Simulation summary

formula	space group	case	functional	remark	result
Sn3O4	P21/c, no. 14	N atom occupying an O lattice site (N_O), Wyckoff position 4e at (0.1, 0.2, 0.72)	r2SCAN+rVV10 with HSE06 band edges	further charges may be stable	zero-phonon transition energy for electron capture by the q = 0 defect 1.59 eV; relaxation energy for electron capture in charge state 0 0.61 eV; mean phonon energy of the q → q − 1 electron-capture transition with q = 0 47 meV; lower bound on the Huang–Rhys factor S for electron capture in charge state 0 13.1; classical CC-diagram barrier to nonradiative electron trapping by a defect of charge 0 0.39 eV; PL peak position for radiative electron capture by the 0 charge state 0.98 eV
GaP	-	interstitial O (O_i) diffusion, zinc-blende, charge state 0	RPA+ on HSE06's orbitals	-	migration energy barrier for 3D percolation 2.37 eV
ZrCuSi	Pnma	(001) surface, ending in Cu over Si	DFT (r2SCAN)	-	surface energy per unit area 2.1 J/m2
Ag2HfF6	P-62m, no. 189	H in an interstitial position (H_i)	r2SCAN with HSE06 band edges	-	emission FWHM at 300 K for hole capture in charge state -1 0.60 eV
BaTiF6	R-3m	Ta on Ti's site	r2SCAN with HSE06 band edges	further charges may be stable	(+/0) charge transition level above the VBM 5.16 eV; (+/0) charge transition level below the CBM 1.55 eV
NbBO4	I41/amd, no. 141	(110) facet, outermost layer 2 O, subsurface NbB, from the bulk band edges	DFT (r2SCAN)	-	valence band maximum below the vacuum level 8.3 eV
Ta2FePtSn2	I-42d, no. 122	B atom occupying a Sn lattice site (B_Sn), in the growth environment that most promotes this defect	r2SCAN with HSE06 band edges	further charges may be stable	defect formation energy ΔH_D,q (q = 0, E_F = E_V) 4.51 eV; defect formation energy ΔH_D,q (q = -1, E_F = E_V) 4.58 eV
Y3InO6	R-3, no. 148	O vacancy (V_O), at (0.03, 0.21, 0.4), Wyckoff 18f	r2SCAN with HSE06 band edges	further charges may be stable	(2+/+) charge transition level above the VBM 2.78 eV; (2+/+) charge transition level below the CBM 2.42 eV; (+/0) charge transition level above the VBM 3.06 eV; (+/0) charge transition level below the CBM 2.14 eV